{"compound": "EuNi5", "space_group": "P6/mmm", "method": "DFT (r2SCAN)", "Js [T]": 0.62, "spin polarisation at the Fermi level [%]": 83}